DFT results

[r2SCAN] Ta2MgSrBa2O9 (P3m1): shear modulus = 92 GPa, Young's modulus = 228 GPa
[r2SCAN] Y4AlSi3 (I4/mcm): shear modulus = 47 GPa, Young's modulus = 117 GPa
[r2SCAN] CoNi3Si4 (Pm): shear modulus = 91 GPa, Young's modulus = 236 GPa
[r2SCAN+U] corundum-type cobalt sesquioxide: shear modulus = 172 GPa, Young's modulus = 428 GPa
[r2SCAN+rVV10] Ta4H3 (I-43d): shear modulus = 62 GPa, Young's modulus = 170 GPa
[r2SCAN+rVV10] ThZnN2 (R-3m): shear modulus = 53 GPa, Young's modulus = 143 GPa
[r2SCAN+rVV10] MgRu3Os3Al2Si7 (P-1): shear modulus = 125 GPa, Young's modulus = 314 GPa
[r2SCAN] nickel sulphate (Cmcm): shear modulus = 60 GPa, Young's modulus = 148 GPa